(101) face of alpha-cristobalite SiO₂ carrying 4.9 hydroxyls per square nanometre as single silanols, Co atom (in C2CoNO3; bonded to N and 2 C, and to O of the surface) of the adsorbed product of the step Co(CO)3(NO) → Co(CO)2(NO)* + CO, adsorption density 0.61 nm⁻² by HSE06 ΔSCF on r²SCAN+rVV10 geometries (remark: not checked against measurements; the product may have lower forms; less sure for a transition metal in a compound) -> ΔBE(Co 2p3/2) vs. Co bonded to N and 3 C in Co(CO)₃(NO)(g) -1.31 eV
hydroxyl-covered (0001) face of alpha-Al₂O₃ bearing 15.3 bridged OH groups per square nanometre, Co atom (in a molecule with no bond to the surface; bonded to 7 C) of intact adsorbed CoCp(CO)2, adsorption density 0.73 nm⁻² by r²SCAN ΔSCF on r²SCAN+rVV10 geometries (remark: not checked against measurements; less sure for a transition metal in a compound) -> Co 2p3/2 CLS vs. Co bonded to 7 C in the free CoCp(CO)2 molecule -0.70 eV, initial-state part of the Co 2p3/2 shift (relative to Co bonded to 7 C in gaseous CoCp(CO)2) 0.11 eV, final-state (screening) part of the Co 2p3/2 shift (relative to Co bonded to 7 C in gaseous CoCp(CO)2) -0.81 eV
pristine cobalt (0001) substrate, surface Co atom (bonded to 9 Co, and to C of the adsorbate; level with the adsorbate-free surface's top heavy atom; one of 2 alike) beside intact adsorbed Mo(C6H6)2, adsorption density 1.19 nm⁻² by r²SCAN ΔSCF on r²SCAN+rVV10 geometries (remark: its lab check passed, but had no case like this; partly dissociated, with a bond stretched by over 18%; about the mean of a spin-split line) -> binding energy offset of the cobalt 2p3/2 photoemission peak from the substrate's own peak -0.09 eV, initial-state Co 2p3/2 chemical shift referenced to the substrate signal -0.10 eV, final-state contribution to the Co 2p3/2 core-level shift relative to the substrate peak 0.01 eV
bare Ni(111), Co atom (in C6H5CoO; bonded to 6 C, and to 2 Ni of the surface) of the adsorbed product of the step CoCp(CO)2 → Co(C5H5)(CO)* + CO*, coverage 1.20 per nm² by RPBE ΔSCF on r²SCAN+rVV10 geometries (remark: not checked against measurements; the product may have lower forms; about the mean of a spin-split line; less sure for a transition metal in a compound) -> core-level Co 2p3/2 binding-energy shift (relative to Co bonded to 7 C in gaseous CoCp(CO)2, after adding the adsorbate-free surface's work function) -2.83 eV
bare anatase TiO2(101), Co atom (bonded to 7 C) of intact adsorbed CoCp(CO)2, coverage 0.86 per nm² by HSE06 ΔSCF on r²SCAN+rVV10 geometries (remark: not checked against measurements; less sure for a transition metal in a compound) -> Co 2p3/2 CLS vs. Co bonded to 7 C in the free CoCp(CO)2 molecule -0.14 eV
pristine GaN (10-10) facet, Co atom (bonded to 7 C, and to Ga of the surface) of intact adsorbed CoCp(CO)2, adsorption density 1.01 nm⁻² by r²SCAN ΔSCF on r²SCAN+rVV10 geometries (remark: not checked against measurements; less sure for a transition metal in a compound) -> Co 2p3/2 CLS vs. Co bonded to 7 C in the free CoCp(CO)2 molecule -0.94 eV, initial-state part of the Co 2p3/2 shift (relative to Co bonded to 7 C in gaseous CoCp(CO)2) 0.85 eV, final-state (screening) part of the Co 2p3/2 shift (relative to Co bonded to 7 C in gaseous CoCp(CO)2) -1.79 eV
bare Pt(111), Co atom (in C6H5CoO; bonded to 6 C, and to 2 Pt of the surface) of the adsorbed product of the step CoCp(CO)2 → Co(C5H5)(CO)* + CO*, coverage 0.94 per nm² by RPBE ΔSCF on r²SCAN+rVV10 geometries (remark: not checked against measurements; not fully relaxed in its magnetic state; the product may have lower forms; less sure for a transition metal in a compound) -> core-level Co 2p3/2 binding-energy shift (relative to Co bonded to 7 C in gaseous CoCp(CO)2, after adding the adsorbate-free surface's work function) -2.18 eV